First-principles data

monoclinic HfO₂, pair made of a Li interstitial and Si at the Hf position, charge 0, spin 1/2, about C1 symmetry, nucleus: O with 1 Si at 1.64 Å and 2 Hf at 2.10 to 2.18 Å, 1.64 Å from the atom with the most spin by PBEsol on HSE06 geometries (remark: this charge is never the stable one) => Fermi contact hyperfine coupling a_iso of ¹⁷O -38.5 MHz, axial component of the ¹⁷O hyperfine tensor, (A∥ − A_iso)/2 -9.21 MHz, eQV_zz/h at the ¹⁷O nucleus -2.59 MHz, spin density integrated over the atom's Voronoi cell 0.055 electrons
clean Al(111), C atom (bonded to H and 2 C, and to Al of the surface) of intact adsorbed CoCp(CO)2, coverage 0.91 per nm² by PBEsol ΔSCF on r2SCAN+rVV10 geometries (remark: its lab check passed, but had no case like this; partly dissociated, with a bond stretched by over 18%) => C 1s core-level binding energy relative to E_F (calibrated against one experimental peak) 283.82 eV
fcc Ir bicrystal with substitutional Th at its Σ5 (310)[001] symmetric tilt boundary, one Th atom per 0.23 nm² of boundary, pulled along its normal at 0 K with the lateral lattice held, 44-site bicrystal 3.9 Å across at its narrowest with boundaries 14 Å apart by r²SCAN (remark: not checked against measurements; a rearranged structure's, as its atoms slid first; usually a few % past an instability) => peak normal stress σ_max in an ab initio tensile test 24.1 GPa
W (space group Im3̄m), C_i-O_i defect pair, 108-site supercell, 2.24 Å apart, sharing 1 host neighbour, C beside 4 W, O beside 4 W by r²SCAN => change in total relaxation volume on association of the two defects -0.1 Å³, maximum host-atom displacement 0.41 angstrom, Bader charge on C -1.51 e, minimum C-W distance 1.92 angstrom, Bader charge on O -1.25 e, minimum O-W distance 1.91 angstrom
Mn-doped Ge (Fd-3m, 6.8×10²⁰ cm⁻³, 1.56 at.% substitutional Mn), periodic array of neutral dopants, at the undoped r2SCAN lattice, no spin-orbit coupling, conduction band edge taken at L by TASK on r2SCAN geometries (remark: not checked against measurements; its carriers are neither clearly free nor bound) => dopant-induced CB edge shift (host-core reference) 0.094 eV, band-unfolding weight of the CBM state 90 %, CBM weight on Mn 0.5 %, difference in conduction band edge energy between spin channels (minority minus majority) -0.018 eV
a single Na adatom on graphene by rev-vdW-DF2 (remark: the same calculation in r2SCAN+rVV10 missed its lab check on barriers) => lowest hopping diffusion barrier 0.076 eV
4H-SiC, La at the C position, 4H polytype, hexagonal (h) C site, charge +2, 1 unpaired electron, La relaxed off the site, no free-carrier scattering, 1e20 defects/cm³, averaged over directions by r2SCAN + T-matrix and Boltzmann transport (remark: this method missed its lab check on dopants that give free carriers; the defect's scattering is probably a little low; leaves out scattering by the defect's spin or reorientation) => phonon thermal conductivity k_ph at 300 K for a Casimir length of 20 nm 21.2 W m⁻¹ K⁻¹, phonon thermal conductivity k_ph at 300 K for a Casimir length of 100 nm 39.8 W m⁻¹ K⁻¹, phonon thermal conductivity k_ph at 300 K for a Casimir length of 1000 nm 59.5 W m⁻¹ K⁻¹
CH₂C(CH)CH₂ adsorbate on Ni₂Al₃(101̄1), Al-terminated by rev-vdW-DF2 => smallest bond length between C of the adsorbate and Al of the surface 2.04 angstrom, longest C–H bond in the adsorbed species 1.10 angstrom, maximum C-C bond length within the adsorbate 1.49 angstrom
(101̄0) face of AlN whose topmost Al atoms each carry one OH and whose topmost N atoms each carry one H, band of the O-H stretch of weakly hydrogen-bonded OH bonded to Al (3 modes per cell) at the reacting site before the step O-H* + SiMe3(NMe2) → O-SiMe3* + HNMe2, 0.9 nm² cell by rev-vdW-DF2 => average length of the stretching bonds 0.976 angstrom
rock-salt PbS, Au interstitial, with the pure elements as reservoirs by r2SCAN+rVV10 with HSE06 band edges (remark: a lower state may be missing; not checked against measurements) => energy of defect formation with the Fermi level at the gap centre 1.55 eV, ground-state defect charge for E_F − E_V = E_g/2 1 e
aqueous acid–base equilibrium [Mg(SO₄)(H₂O)₅] ⇌ H⁺ + [Mg(SO₄)(OH)(H₂O)₄]⁻, ligand, in any protonation state: sulfate by ωB97M-V/SMD//B3LYP-D4 with no outer waters and a literature proton hydration energy (remark: this method missed its lab check; the method's mean absolute error on like measurements is 4.1 log units) => −log K_a at 25 °C 13.4, ΔG° of reaction at 25 °C 76.6 kJ/mol
alpha-Al2O3 (space group R-3c), La on Al's site next to Zn on Al's site, charge -1, atom: Zn with 6 O at 1.91 to 2.27 Å, part of the defect by r2SCAN ΔSCF (remark: such values missed their lab check, which had only other elements) => Zn 2p core-level binding energy shift relative to substitutional Zn on the Al site in charge state -1 0.13 eV, initial-state component of the Zn 2p XPS chemical shift, referenced to zinc substituting for aluminum in the -1 charge state 0.18 eV, final-state contribution to the Zn 2p core-level shift relative to Zn on the Al site in charge state -1 -0.05 eV
Si–Si bond oxidation by H₂O₂ in the presence of HCl in water (SiHF₂-SiH₃ cluster model of Si), 3 further explicit waters, etchant at 1 mol/L, its parts already together, multistep oxidation by r2SCAN-D4/SMD//B3LYP-D4 (remark: this method missed its lab check; the change with temperature is unreliable) => log₁₀(k_TST/s⁻¹) per bond (80 °C, [preassociated etchant] = 1 M) 5.8
a Ga dangling bond (backed by three N) near the interface of SiO2 on the polar faces of GaN, 0.7 Å into the GaN from interface 1, the Ga face, (0001), of GaN against SiO2, total charge 0, reaction: among the atoms of Ga-H + HF, a step that breaks Ga-H and F-H and forms Ga-F, Ga-H and H-H by r2SCAN+rVV10 (remark: one path at one site in one model; a more direct path may be much lower; an end point may not be fully relaxed; the path dips below its end; not checked against measurements) => reverse activation energy 0.10 eV
the reaction chd* → cyclo[CH2CHCHCHCHCH]* + H* on Ru(0001) precovered with 11.8 H per nm², 1.02 nm² cell, chd: 1,3-cyclohexadiene by harmonic transition-state theory on r2SCAN+rVV10//rev-vdW-DF2 (remark: the same calculation in rev-vdW-DF2 missed its lab check on clean surfaces' barriers; any barrier to entering the layer is left out; may be too fast, as any rise to the separated fragments isn't counted) => base-10 logarithm of the reaction probability per incident gas molecule at 300 °C, if not blocked by the layer 0.0
amorphous GaZnO_x (Ga/Zn = 1/2), Zn atom (bonded to 4 O; 3.61 Å from the defect) at interstitial H (charge -1; as H on metal; nearest metals Ga at 1.6 Å, Zn at 1.7 Å, Zn at 2.8 Å, Ga at 3.1 Å and Zn at 3.4 Å) by LAK on r2SCAN geometries (remark: such values missed their lab check; a learned potential made the glass; usually not the lowest form at this charge; includes a lasting rearrangement of the glass) => zinc-67 quadrupolar coupling C_Q -12.4 MHz
beta-Si3N4 (space group P63/m), Ge on Si's site next to P on Si's site, charge 0, spin 1/2, about C1 symmetry, nucleus: Si with 4 N at 1.66 to 1.74 Å, 2.99 Å from the atom with the most spin by DD-PBE0 on HSE06 geometries (remark: this charge is never the stable one) => spin density integrated over the atom's Voronoi cell 0.027 electrons
Ag(111) + 4.6 Br/nm² (adsorbed on the bare surface), reaction HBr(g) → Br(surface) + 1/2 H2(g), 0.86 nm² cell by rev-vdW-DF2//r2SCAN+rVV10 (remark: r2SCAN+rVV10 missed its lab check) => avg. reaction energy, zero to current coverage -1.19 eV
MgO(100), initially bare, with O swapped for 2 F at 5.7 nm⁻², recoil ejection of Mg from the surface, kick along the outward normal to the Mg atom, which has 1 Mg-O and 4 Mg-F bonds to the surface and lies 0.16 Å below the highest atom, 1.41 nm² cell at 0 K by r²SCAN (remark: on a coarse k-mesh that may miss the band edges) => theoretical pre-recoil slab bandgap 4.00 eV
amorphous In-Zn oxide (In:Zn = 1:1), O atom (neighbours Zn at 1.93 Å (which has 4 O), Zn at 1.97 Å (3 O), In at 2.21 Å (5 O), In at 2.49 Å (5 O); 2.77 Å from the defect) at an O vacancy with one H 2.2 Å away (charge -1; as H on metal; the missing O was bonded to 2 In and 1 Zn; the metals nearest to the vacant site are In at 1.6 Å, In at 1.8 Å, Zn at 2.3 Å, In at 3.2 Å and In at 3.3 Å) by HSE06 on r2SCAN geometries (remark: such values missed their lab check; a learned potential made the glass; the structure isn't a minimum in HSE06; it may ionize in a larger cell; metals trap two of the electrons, and in HSE06 such forms are almost never as stable as charge +1) => ¹⁷O quadrupole coupling C_Q (eQV_zz/h) 2.87 MHz, asymmetry parameter of the nuclear quadrupole interaction 0.30
wurtzite GaN (space group P6₃mc), pair made of Mn at the Ga position and B at the Ga position, charge +2, spin 1, about Cs symmetry, nucleus: B with 3 N at 1.53 Å, part of the defect, 3.64 Å from the atom with the most spin by r2SCAN on HSE06 geometries => nuclear quadrupole coupling constant of ¹¹B 3.58 MHz, spin density integrated over the atom's Voronoi cell 0.002 electrons
Ga-site vacancy close to the Al₂O₃/In₀.₅Ga₀.₅As(001) interface (As-terminated substrate), 2.4 Å into the In0.5Ga0.5As from interface 1, the upper As-terminated (001) face of In0.5Ga0.5As against Al2O3, at a site bonded to 4 As by HISS (remark: one site in one model; a metastable level in HSE06; the defect moves or rebonds away from this site; includes a wider rearrangement of the stack; not converged with the cell's size; a lower state of another sort isn't counted; the same calculation in HSE06 missed its lab check) => (+1/0) charge transition level above the VBM of In₀.₅Ga₀.₅As 0.80 eV
antipolar orthorhombic Pbca Hf₀.₅Zr₀.₅O₂ with a tin cation fraction of 6.25%, clamped to the polar phase's (111) plane at 0% biaxial strain, in its own lowest orientation, one quasi-random Hf15Zr15Sn2O64 cell by HSE06 on r2SCAN+rVV10 geometries (remark: not checked against measurements) => offset of the highest occupied level from that of the polar Pca2_1 film, aligned at the anions -0.11 eV, ΔE_CBM vs polar Pca21 film (anion alignment) -0.10 eV
hydroxylated wurtzite ZnO(0001), with 5.6 bridging OH per nm², surface O atom (bonded to Zn, and to Si of the adsorbate; accepting an H bond from O; 0.6 Å above the adsorbate-free surface's top heavy atom) beside reacted SiH2Cl2 (split into ClH2Si (on O) and Cl (on Zn)), coverage 0.92 per nm² by r2SCAN+rVV10 (remark: the slab has an unscreened polarization field; other products may be lower) => O–Zn bond length 1.96 angstrom, r(O_surf–Si_ads) 1.59 angstrom, d(H···A) of the H-bond accepted from O 1.67 angstrom
Sc–O bond cleavage in Sc(OH)F(H₂O)-OSc(OH)₂(H₂O) (a cluster model of Sc₂O₃) by HCl in aqueous solution, 3 further explicit waters, etchant at 1 mol/L, its parts already together, a path on which the metal first binds the new group by ωB97M-V/C-PCM//B3LYP-D4 (remark: this method missed its lab check; includes the metal's uptake of water; the metal may hold too few waters; forms with a further bridge, which can be much lower, were left out) => Gibbs energy of activation Δ‡G for TS1 measured from the isolated reactants (formation of the Sc-Cl bond, 25 °C) -136.7 kJ/mol, G_rel of the intermediate after coordination of a new non-water ligand to the metal and before bond cleavage (25 °C, reference: separated reactants) -185.0 kJ/mol, G_rel(TS2) at 25 °C (Sc–O bond rupture, isolated reactants = 0) -126.8 kJ/mol
fluorinated rutile SnO2(110), with 9.3 F per nm², ligand transfer F* + Hacac → acac* + HF, which hands acac to a top Sn atom (originally bonded to 5 O and 1 F), 1.29 nm² cell by rev-vdW-DF2//r2SCAN+rVV10 (remark: not checked against measurements; its electronic state is in doubt; sensitive to the slab's thickness) => E_ads before reaction (negative = bound) -0.95 eV
the aqueous equilibrium [Cr(C2H4NO2)(H2O)4]²⁺ ⇌ [Cr(C2H4NO2)(OH)(H2O)3]⁺ + H⁺, ligand, in any protonation state: glycinate by PBE0-D3(BJ)/SMD//B3LYP-D4 with 12 explicit outer waters (remark: the same calculation in ωB97M-V/SMD missed its lab check; the method's mean absolute error on like measurements is 2.2 log units) => −log K_a at 25 °C 3.0
reaction Mo(C6H6)(CO)3* → Mo(cyclo[CCHCHCHCHCH])(CO)3* + H* on Mo(110) precovered with 11.4 H per nm², 1.75 nm² cell by harmonic transition-state theory on optB88-vdW//rev-vdW-DF2 (remark: the same calculation in rev-vdW-DF2 missed its lab check on clean surfaces' barriers; the barrier may be too high, as the path starts above the reactants' lowest state; may be too fast, as any rise to the separated fragments isn't counted) => log10(k_f/s⁻¹) at 200 °C -9.4, log10(k_f/s⁻¹) at 300 °C -5.2, log10(k_f/s⁻¹) at 400 °C -2.3, base-10 logarithm of the reaction probability per incident gas molecule at 300 °C, if not blocked by the layer 0.0
bare Pd(111), ordered monolayer of the phosphonic acid C12H27O3P (R-PO(OH)2 → RPO3H* + ½ H2, R = dodecyl), 5.09 molecules per nm², 1 per cell by rev-vdW-DF2 (remark: this kind of calculation missed its lab check; r2SCAN+rVV10's magnetism here may be an artefact; such changes were mostly too negative) => work function shift ΔΦ on coating -1.69 eV
Ta₂AlC (space group P6₃/mmc), K at the Al position by RPBE on r2SCAN geometries (remark: not checked against measurements) => K impurity formation energy, referenced to bulk K and bulk Al 5.83 eV
interstitial oxygen in amorphous indium gallium oxide (In:Ga = 1:5), at a site where it rests at charge 0 as a peroxide ion, with O bonded to Ga at 1.87 Å, Ga at 2.12 Å, and O bonded to Ga at 1.89 Å, Fermi level at the conduction band minimum, against ½O2 by HSE06 (remark: a learned potential made the glass; not checked against measurements, and a related check on crystals missed; one site in one model) => formation energy at charge 0 1.24 eV
Rh substituting for one Pt atom at a depth of 4.6 Å in Pt(111) by rev-vdW-DF2 (remark: this method missed its lab check on pure metals) => E_f(Rh_Pt) with respect to solid Rh and Pt -0.05 eV